Simulation summary

Crystal	Space group	System	Functional	Remark	Result
NH$_2$/NH$_3$-terminated AlN(0001) (3:1, one ligand on every top Al) after HCl adsorption at 6.0 nm⁻²	-	surface unit cell of 1.00 nm²	r2SCAN+rVV10	the polar slab has an unscreened field	mean net atomic charge (Bader) of added H with 1 N neighbours 0.45 e; average H-N distance for added H with 1 bonded N neighbors 1.030 angstrom
monoclinic hafnium oxide	-	arsenic interstitial (As$_\text{i}$), defect charge of +3	PBEsol	-	on-site force constant of As along the softest direction 23.6 eV/Å²; on-site IFC of As (intermediate axis) 29.9 eV/Å²; on-site force constant of As along the stiffest direction 42.2 eV/Å²
the reaction cyclo[CCH2CH2CCHCH2CHCH]* → cyclo[CCCH2CH2CCHCH2CH]* + H* on Ir(100)	-	-	harmonic transition-state theory on rev-vdW-DF2	this method missed its lab check on barriers	200 °C forward rate constant, log10(k/s⁻¹) 12.0; 300 °C forward rate constant, log10(k/s⁻¹) 12.2; 400 °C forward rate constant, log10(k/s⁻¹) 12.3; log10 of the backward rate constant in site⁻¹ s⁻¹ at 300 °C and unit coverages 7.2
α-quartz SiO$_2$(0001), geminal silanol density 9.7 nm⁻², loaded with 5.6 nm⁻² HCl	-	one impact of a neutral 25 eV Ar atom, 0° incidence (along the normal), aimed 0.1 Å from the top Si atom, passing an Cl 0.6 Å above the top at 1.22 Å and an Si 1.1 Å below the top at 0.10 Å, slab temperature 0 K, at the time the force on the projectile peaks	r2SCAN molecular dynamics	one trajectory, not a mean	force on the bombarding species 21.7 eV/Å; r$_{NN}$(projectile–Cl) 1.87 angstrom; instantaneous penetration depth of the projectile from the topmost host atom (negative above it) -1.64 angstrom
PtAl$_2$ (platinum dialuminide)	Fm-3m, cubic	oxygen-vacancy pair (O$_\text{i}$–Va$_\text{Al}$)	LAK + defect scattering theory	not checked against measurements; a host atom left its site as it relaxed; spin-orbit coupling would change it; only metastable, as the same atoms are lower as a pair; another form has nearly the same energy	residual resistivity increase per at.% of defects, dilute limit 14.2 μΩ cm per at.%
Ti$_2$N (dititanium nitride)	P4$_2$/mnm, tetragonal	(100) surface, anti-rutile-type structure, 19.7 Å slab, relaxed in the 1×1 cell, cut between atomic planes 0.46 Å apart, with Ti outermost on both sides, for the N atom 0.64 Å below the outermost atom	r2SCAN	r2SCAN probably overstates the clean faces' magnetism	outward relaxation relative to the bulk-terminated position 0.16 angstrom; displacement parallel to the surface from the ideal bulk site 0.00 angstrom; QTAIM atomic charge -1.88 e; shortest N-Ti interatomic distance 1.988 angstrom; atomic moment μ$_{at}$ 0.05 μB
polar orthorhombic (Pca21) Hf0.5Zr0.5O2 with Sc on 6.25% of the cation sites and Cl on 3.12% of the anion sites	-	stress-free, one quasi-random Hf15Zr15Sc2O62Cl2 cell	r2SCAN	not checked against measurements	Hill bulk modulus, B$_H$ 194 GPa; VRH shear modulus 104 GPa
ZnF$_2$ bulk phase	P42/mnm	etch reaction ZnF2(s) + 2 CF3COOH(g) → Zn(CF3COO)2(g) + 2 HF(g)	ωB97M-V//r2SCAN+rVV10	only r2SCAN+rVV10 has a lab check's verdict	total reaction energy per atom removed 2.25 eV
reaction RuCp2* → Ru(Cp)* + (Cp)* on Ru(0001) precovered with 7.5 CO per nm²	-	1.59 nm² surface supercell	RPBE//rev-vdW-DF2	DFT didn't follow the whole path; the reactant is unbound in this method, so this means little	forward activation barrier from the adsorbed reactant 1.24 eV
near-interface Ga dangling bond backed by three N, SiO$_2$ on the polar faces of GaN	-	0.7 Å into the GaN from interface 1, the Ga face, (0001), of GaN against SiO2, total charge 0, reaction: among the atoms of Ga-H + HF, a step that breaks Ga-O and F-H and forms Ga-F and H-H	RPBE	one path at one site in one model; the H2 is bound to the site; an end point may not be fully relaxed; not checked against measurements	IS energy vs. isolated neutral passivated site + HF(g) 0.26 eV
initially bare W(110), then modified (added H: 3.5 per nm²)	-	recoil ejection of WH from the surface, kick along the outward normal to the group WH as a whole with ligands that it shared with its neighbours, which has 10 W-W and 2 H-W bonds to the surface and whose W lies 1.06 Å below the highest atom, 0.85 nm² cell at 0 K	r2SCAN	this method missed its lab check on differences between elements' cohesive energies	rigid separation energy of neutral WH from the surface (no atoms relaxed) 11.12 eV
amorphous Ga-Zn mixed oxide with a molar Ga-to-Zn ratio of 1:5	-	Zn atom (bonded to 4 O; 3.83 Å from the defect) at an O vacancy with one H 2.3 Å away (charge -1; as H on metal; the missing O was bonded to 1 Ga and 3 Zn; the metals nearest to the vacant site are Zn at 1.3 Å, Ga at 1.5 Å, Zn at 2.0 Å, Zn at 2.4 Å and Zn at 3.5 Å)	HSE06 on r2SCAN geometries	such values missed their lab check; a learned potential made the glass; metals trap two of the electrons, and in HSE06 such forms are almost never as stable as charge +1	C_Q (e²qQ/h) of ⁶⁷Zn 26.6 MHz
cubic scandium oxide	-	magnesium-vacancy pair (MgSc–VSc), charge-state-specific ground-state geometry	HSE06	the spin is unsure; not checked against measurements	algebraically smallest eigenvalue of P$_{ij}$, the elastic dipole tensor, in the 0 charge state (positive if the crystal expands) -4.9 eV; intermediate principal elastic dipole component, charge 0 (sign convention: positive = expansive) 5.3 eV; P$_1$ in the 0 charge state (elastic dipole principal values ordered P$_1$ ≥ P$_2$ ≥ P$_3$, positive for dilatation of the crystal) 8.2 eV
4H-silicon carbide	-	palladium dopant on a silicon site (PdSi), 4H polytype, charge 0, spin 1, on the hexagonal site of Si, about Cs symmetry, nucleus: C with 4 Si at 1.87 to 1.89 Å, 4.79 Å from the atom with the most spin	HSE06	the ground state is unsure	isotropic ¹³C hyperfine coupling constant 6.18 MHz; dipolar ¹³C hyperfine coupling constant T (A∥ = a$_{iso}$ + 2T) 1.24 MHz; site spin magnetisation (Voronoi-cell integration) 0.022 electrons; integrated s spin density inside the atomic PAW sphere 0.002 electrons; atomic p spin population ρ$_p$ (PAW sphere) 0.012 electrons
RuTi	Pm-3m	Ge migration by the vacancy mechanism, on Ru's site, paired with a vacancy of Ru	optB86b-vdW on r2SCAN geometries	the same calculation in r2SCAN missed its lab check; an upper bound	Q at fixed vacancy concentration 3.87 eV
2H-WS2	P63/mmc	Cl on S's site, net spin 0 μB at charge +1 and 1 μB at charge 0	HISS	-	mass-weighted displacement ΔQ between charge states +1 and 0 2.68 amu^½ Å; largest atomic displacement between the +1 and 0 charge states 0.24 angstrom
non-crystalline Ta$_2$O$_5$ carrying 4.7 OH per nm² of surface	-	surface O atom (bonded to 2 Ta, and to Hf of the adsorbate; 1.7 Å below the adsorbate-free surface's top heavy atom) beside the adsorbed product of the step O-Hf(NEtMe)3* + H2O → O-Hf(NEtMe)2(OH)* + HNEtMe (earlier: Hf(NEtMe)4 binds at O-H and loses NEtMe as HNEtMe), 0.79 nm⁻² coverage	r2SCAN ΔSCF on r2SCAN+rVV10 geometries	its lab check passed, but had no case like this; one small patch, and a learned potential made the glass; the surface is metastable, as it has a lower form; the product may have lower forms	O 1s core ionization energy (relative to the vacuum level of the surface with no adsorbate, calibrated using one experimental peak) 535.13 eV; ΔE$_B$(O 1s) relative to the substrate line -0.11 eV; O 1s core-level shift excluding final-state screening, relative to the same line of the substrate -0.23 eV; final-state term of ΔE$_B$(O 1s) relative to the substrate peak 0.12 eV
Ti substituting for Si at the coincidence interface of tetragonal MoSi2(110) with β-Si3N4(0001)	-	one solute atom per 0.53 nm², matched at 3:1 surface cells, rotated by 29.9°, Si3N4 strained by 3.1% and 2.8%	PBEsol	the same calculation in r2SCAN missed its lab check; an idealized interface, with no sites tried inside the Si3N4; the fracture surfaces are metastable	change in ideal work of separation per segregant atom, Rice-Wang thermodynamic model, segregant on the MoSi$_2$ fracture surface (negative if embrittling) 0.49 eV
monoclinic zirconia	P2$_1$/c, monoclinic	nitrogen-scandium pair (NO–ScZr), charge -1, spin 1/2, on the O site with 4 Zr at a mean 2.21 Å, about C1 symmetry, nucleus: N with 3 Zr at 2.15 to 2.21 Å and 1 Sc at 2.56 Å, part of the defect and with the most spin	HSE06	this charge is never the stable one	atomic p spin population ρ$_p$ (PAW sphere) 0.508 electrons
the gas-phase reaction Ti(N(CH3)2)4 + SiH3NHSiH3 → Ti(N(SiH3)2)(N(CH3)2)3 + HN(CH3)2	-	second reactant: a molecular model of an imide bridge; surface modeled: silicon nitride	r2SCAN-D4//ωB97X-D3(BJ)	not checked against measurements	ΔH$_r$(T = 298 K) -24.9 kJ mol⁻¹
hexagonal lanthanum oxide	P-3m1, trigonal	yttrium-hydrogen pair (Y$_\text{La}$–H$_\text{i}$), charge state -1, Cs symmetry	PBEsol at r2SCAN's lattice	-	average distance between the defect H and its 6 neighbouring O atoms in a supercell of 70 lattice sites sampled at a single k-point 2.563 angstrom
aqueous cleavage of the Ga-O bond of Ga(OH)2(H2O)-OSn(OH)3 (a cluster model of an oxide of In, Ga, Zn or Sn, such as IGZO or ITO) by acid hydrolysis with H3O⁺	-	extra explicit H2O: 3, etchant: 1 mol/L, reaction type: hydrolysis	r2SCAN-D4/SMD//B3LYP-D4	this method missed its lab check; the change with temperature is unreliable; a structure keeps a stray imaginary mode; the metal has fewer neighbors than in many solids, so may react far more easily than its film; the metal may hold too few waters; ωB97M-V's barriers on metals are below measured ones; forms with a further bridge, which can be much lower, were left out	log10 of the pseudo-first-order Eyring rate constant per bond in s⁻¹ at 80 °C and 1 mol/L etchant 6.2; log10 of the pseudo-first-order Eyring rate constant per bond in s⁻¹ at 160 °C and 1 mol/L etchant 7.5
bare Mo(110) surface	-	band of the rock of CH3 bonded to three Mo (mixed with the Mo-C stretch of CH3 bonded to three Mo; the lower in wavenumber of 2 such; one mode per cell) at the reacting site after the step InMe3 → InMe2* + Me*, 1.1 nm² supercell	r2SCAN+rVV10	the product may have lower forms	band composition (share of the assigned motion) 74 %
Al$_2$O$_3$/Al$_{0.25}$Ga$_{0.75}$N(0001)	-	Ga atom (bonded to 3 N at 1.90 to 1.92 Å and 1 F at 1.98 Å; bonded to the added F; 1.2 Å into the Al0.25Ga0.75N from the interface at the Ga face (0001) of Al0.25Ga0.75N) at an O vacancy with added F (charge +1; 0.8 Å into the amorphous Al2O3 from the interface at the Ga face (0001) of Al0.25Ga0.75N) in a stack	PBEsol ΔSCF on HSE06 geometries	atoms' shifts narrowly missed their lab check; one small model of the interface; the glass has partly ordered	Ga 2p XPS peak shift towards higher binding energy from the mean peak position inside defect-free Al$_{0.25}$Ga$_{0.75}$N 0.98 eV; Ga 2p binding energy shift due to initial-state effects, relative to the line averaged over the Al$_{0.25}$Ga$_{0.75}$N interior before the defect is introduced 0.76 eV; Ga 2p final-state shift vs. the average peak position in the interior of the pristine Al$_{0.25}$Ga$_{0.75}$N 0.22 eV
Ga$_2$O$_3$ in the amorphous phase	-	O atom (bonded to 3 Ga; 3.75 Å from the defect) at an O vacancy holding two H (charge +2; as one H on metal and a hydroxyl; the missing O was bonded to 3 Ga; nearest metals Ga at 1.7 Å, Ga at 2.1 Å, Ga at 2.9 Å, Ga at 3.3 Å and Ga at 3.4 Å)	HSE06 on r2SCAN geometries	such values missed their lab check; a learned potential made the glass	¹⁷O quadrupole coupling C_Q (eQV_zz/h) 6.28 MHz
interstitial Ti in amorphous HfAl$_2$O$_5$	-	total cell charge 0, mean over cells of the lowest-energy site	r2SCAN	not checked against measurements; a learned potential made the glass; an electronic state is unsure; the glass settled further in some cells	incorporation energy with respect to bulk Ti 1.23 eV; solution energy (atomic Ti reference) -3.41 eV
fully Cl-covered Si(111) (one terminal Cl per top Si)	-	O atom (bonded to 2 Si of the surface; one of 2 alike) of reacted RuO4 (split into ClO2Ru (with Cl from the slab, on Si) and 2 × O (on Si)), 0.87 nm⁻² coverage	HSE06 ΔSCF on r2SCAN+rVV10 geometries	not checked against measurements; other products may be lower	O 1s XPS chemical shift referenced to the O atom bonded to Ru in the free RuO$_4$ molecule -2.70 eV
Ba-Nb co-doped m-ZrO$_2$ (P21/c), 3.12 cat% Ba and 6.25 cat% Nb	-	zero stress, one Zr$_{29}$Nb$_2$BaO$_{64}$ special quasirandom structure (SQS)	r2SCAN	not checked against measurements	energy relative to the polar orthorhombic Pca2_1 phase -40.5 meV per formula unit
Cl$_2$ on the bare (111) surface of bixbyite Y$_2$O$_3$	-	coverage 0.52 per nm², reacted: split into Cl (on O) and Cl (on Y), 1 Cl-Cl bond opened	RPBE-D3//r2SCAN+rVV10	not checked against measurements; other products may be lower	reactive adsorption energy E$_{ads}$ vs. gas-phase adsorbate (more negative = stronger binding) -2.35 eV
Co(tmeda)Cl$_2$ + NH$_2$ → Co(CH$_3$N(CH$_3$)CH$_2$CHN(CH$_3$)CH$_3$)Cl$_2$ + NH$_3$ in the gas phase	-	tmeda: tetramethylethylenediamine	r2SCAN-D4//ωB97X-D3(BJ)	the same calculation in ωB97M-V missed its lab check on transition metals' reaction enthalpies; spin-contaminated	ΔH$_r$(T = 298 K) -78.5 kJ mol⁻¹
amorphous indium gallium zinc oxide with an atomic ratio of In:Ga:Zn = 1:3:2	-	O vacancy holding one H (charge 0; as H on metal; the missing O was bonded to 2 Ga and 1 Zn; nearest metals Ga at 2.0 Å, Zn at 2.0 Å, Ga at 2.1 Å, Ga at 3.4 Å and Zn at 3.9 Å)	r2SCAN	not checked against measurements; a learned potential made the glass; this form is never the stable one in HSE06	In, Ga and H hyperfine-induced ESR width (SD of the full spectrum about its centre) 158.1 mT; rms EPR linewidth ΔB$_{rms}$ (whole pattern, In, Ga and H hyperfine structure, top-contributing nucleus left out) 21.7 mT; unpaired-spin participation ratio relative to the cell size (about 170 atoms) 0.018
wurtzite gallium nitride	-	manganese-tin pair (MnGa–SnGa), total magnetization (μB): 4 for q = +1, 5 for q = 0	HISS	this method missed its lab check	trap level E$_t$ − E$_v$ (0/+1) 1.28 eV; trap depth E$_c$ − E$_t$ (0/+1) 2.77 eV